| Formula | Symmetry | Case | Theory | Result | expt. |
|---|---|---|---|---|---|
| ZrCl4 (zirconium(IV) chloride) | P2/c, #13 | external pressure of 6 GPa | GW (G0W0@PBE) | theoretical band gap 5.0 eV | - |
| MgO2Zn | Ima2, #46 | - | rigid-ion Morse (force field) | volume 12 Å³/atom | - |
| AsBInP | P3m1, #156 | - | PET-MAD-S 1.6 (machine-learned potential) | bulk modulus 83 GPa | - |
| Bi4SeTe5 | - | ultrathin sheet, uniaxial strain of +1.2% in the sheet plane, transverse to the shortest primitive vector | PBEsol | ionization potential 5.4 eV | - |
| S4SeSn5 | Immm, #71 | - | PET-MAD-S 1.6 (machine-learned potential) | formation energy -0.4 eV/atom | - |
| antifluorite Li2Te | Fm-3m | +1.5% uniaxial strain along [001] | rSCAN | lowest optical phonon at the zone centre (negative if imaginary) 243.6 cm⁻¹ | - |
| CdF2 (cadmium(II) fluoride) | P6_222, #180 | - | PBEsol | formation energy -1.9 eV/atom | CdF2 (Fm-3m): formation enthalpy -700.4 kJ/mol, or -2.42 eV/atom (298 K, fluorine bomb calorimetry) |
| Se4Te4VW3 | P3m1, #156 | - | rev-vdW-DF2 | density of states within about 0.4 eV of the Fermi level 0.216 states/eV per atom; spin polarisation near the Fermi level -21.93 %; largest spin moment on one atom 0.802 μB | - |